Calculated properties

1. CoC8O4F4·4H2O (P-1): r2SCAN+U+rVV10 formation energy -0.99 eV per atom
2. UCu2P2 (P-3m1): r²SCAN R at λ = 450 nm 46 %, R at λ = 550 nm 44 %, R at λ = 633 nm 45 %, R at λ = 650 nm 45 %